Calculated properties

aluminum selenide [Cc], (001)-plane biaxial strain: -1% / PBEsol+D3(BJ) / energy relative to the unstrained cell 1.440 meV/atom / mean in-plane stress, positive in tension -0.979 GPa
Ti₄Cr [I4/m], (001)-plane biaxial strain: +3% / CHGNet 0.3.0 (machine-learned potential) / energy relative to the unstrained cell 7.092 meV/atom / mean in-plane stress, positive in tension 2.314 GPa
Ag₂CdSiS₄ [Pmn2₁], +1.2% [010]/[100] shear strain / PBEsol+D3(BJ) / energy relative to the unstrained cell 0.089 meV/atom / shear stress 0.114 GPa
ZB gallium arsenide, [111] axis strained uniaxially by +3.6% / LDA / energy relative to the unstrained cell 11.87 meV/atom / uniaxial stress, positive in tension 4.655 GPa
SnGe₂ [P3̄m1], (0001)-plane biaxial strain: +0.5% / PET-OMat-S (machine-learned potential) / energy relative to the unstrained cell 0.495 meV/atom / mean in-plane stress, positive in tension 0.562 GPa
In₃GaAl₂N₆ [P3m1], (0001)-plane biaxial strain: -2.4% / optPBE-vdW / energy relative to the unstrained cell 15.19 meV/atom / mean in-plane stress, positive in tension -7.676 GPa
CsK₃Cl₄ [Cmmm], (010)-plane biaxial strain: +4.5% / GGA-PBEsol / energy relative to the unstrained cell 14.79 meV/atom / mean in-plane stress, positive in tension 1.379 GPa
CsRbK₂Cd₄As₄ [C2/m], [001] axis strained uniaxially by +2.4% / MACE-MPA-0 (machine-learned potential) / energy relative to the unstrained cell 3.078 meV/atom / uniaxial stress, positive in tension 1.240 GPa
α-magnesium sesquicarbide, (001)-plane biaxial strain: -3.6%, cell clamped out of plane / GGA-PBEsol / energy relative to the unstrained cell 26.85 meV/atom / mean in-plane stress, positive in tension -10.11 GPa
ErAuCu4 [F-43m], +2.4% biaxial strain in the (001) plane, other dimensions held / CHGNet 0.3.0 (machine-learned potential) / energy relative to the unstrained cell 12.81 meV/atom / mean in-plane stress, positive in tension 5.417 GPa
Ta4Mo [R-3m], +2.25% uniaxial strain along [11-20], other dimensions held / SevenNet-l3i5 (machine-learned potential) / energy relative to the unstrained cell 6.435 meV/atom / uniaxial stress, positive in tension 4.981 GPa
Sn₇Se₅Te₂ [R3̄m], +2.25% [112̄0]/[0001] shear strain / rev-vdW-DF2 / energy relative to the unstrained cell 2.045 meV/atom / shear stress 0.977 GPa